DFT results

formula  symmetry  system  functional  remark  result
In$_4$Mg$_6$Ca  P-6m2  -  PBEsol  -  mean density of states in a window of roughly ±0.4 eV centred on E$_F$ 0.377 states/eV per atom
(100) SnZrHf surface  P4/nmm  10.2 Å thick  N12  -  surface energy γ 1.99 J m⁻²
RbGeF2Cl  P21/m  (010) surface, 15.0 Å film  vdW-DF-C09  -  theoretical smallest direct gap 3.615 eV
ordered In$_{0.25}$Al$_{0.75}$P$_{0.25}$As$_{0.75}$  P3m1  N-for-P substitution (next to 3 Al and 1 In), site fraction 1/6  M08-SO  -  theoretical largest spacing between adjacent energy levels near the Fermi level 2.913 eV; theoretical energy gap between occupied and unoccupied states 2.913 eV
SrCu2SiS4  I-42m  (100) surface, 15.3 Å film  PBEsol  -  surface energy γ 0.42 J m⁻²
Nb$_3$Si$_2$  P4/mbm  Mn-for-Si substitution, site fraction 1/12  PBEsol  -  mean density of states in a window of roughly ±0.4 eV centred on E$_F$ 0.555 states/eV per atom; spin polarization near the Fermi level -1.81 %; total magnetic moment per cell 0.778 Bohr magnetons; largest local spin magnetic moment μ$_{spin}$ 0.766 Bohr magnetons
FeNiGe  P-62m  -  PBEsol  -  E$_f$ -0.18 eV per atom
ZrPdAg  I4mm  (110) surface, 12.3 Å film  HSE06  -  work function Φ 4.22 eV
Zr2InN  R-3m  -  r²SCAN  -  mean density of states in a window of roughly ±0.2 eV centred on E$_F$ 0.432 states/eV per atom; average Fermi velocity 4.000 10⁵ m/s
Sc$_8$C$_3$Se$_3$O  R-3m  -  r²SCAN  -  lattice parameter a 6.891 angstrom; length of lattice vector c 18.12 angstrom
filled β-manganese Co$_2$Mo$_3$N  -  -  HSE06  -  largest local spin magnetic moment μ$_{spin}$ 1.985 Bohr magnetons
NbCrBa$_2$O$_6$  Fm-3m  Sc-for-Cr substitution, site fraction 1/4  r²SCAN  not the ground state  total magnetic moment per cell 9 Bohr magnetons; largest local spin magnetic moment μ$_{spin}$ 2.549 Bohr magnetons
MnRh2Ga  Fm-3m  -  PBEsol  -  average volume per atom 13.3 A^3/atom
Ta4V3  P6/mmm  neutral Ta vacancy (15-fold site), 28-atom cell, V-rich  r²SCAN  -  formation enthalpy 4.67 eV
HfNb5C4  P-1  -  HSE06  -  mean density of states in a window of roughly ±0.4 eV centred on E$_F$ 0.312 states/eV per atom
barium titanium oxide  C222$_1$  Ni-for-Ti substitution (site 1 of 2), site fraction 1/6  PBEsol+DMFT  -  maximum dynamically screened moment of a d shell in the paramagnetic state 0.000 Bohr magnetons; largest unscreened (instantaneous) d-shell local moment 1.200 Bohr magnetons
Ga$_2$Pu  Fd-3m  -  r²SCAN  -  net magnetic moment μ 1.90 Bohr magnetons per atom
beta-molybdenum diboride  R-3m  -  r2SCAN+SOC  -  mean density of states in a window of roughly ±0.4 eV centred on E$_F$ 0.285 states/eV per atom
Cd4Zn2S3Te3  P1  -  PBEsol  -  theoretical energy gap between occupied and unoccupied states 0.070 eV
ordered CdS$_{0.375}$Se$_{0.625}$  P3m1  Sb-for-Se substitution (site 2 of 5), site fraction 1/15  r2SCAN+rVV10  -  ΔE$_{sub}$ 2.54 eV
ZnIr$_3$W$_2$  P4/mmm  Ga-for-Zn substitution, site fraction 1/4  HSE06  -  ΔE$_{sub}$ -0.68 eV
NiPtBi2  P-3m1  (11-20) surface, 10.7 Å film  r2SCAN+rVV10  -  mean density of states in a window of roughly ±0.2 eV centred on E$_F$ 0.547 states/eV per atom
rocksalt magnesium selenide  Fm-3m  Ge-for-Se substitution, site fraction 1/27  HSE12  -  total magnetic moment per cell 2 Bohr magnetons; largest local spin magnetic moment μ$_{spin}$ 0.595 Bohr magnetons
(0001) AgPt$_2$Sc$_4$ surface  R-3m  14.8 Å thick  EV93  -  work function Φ 2.33 eV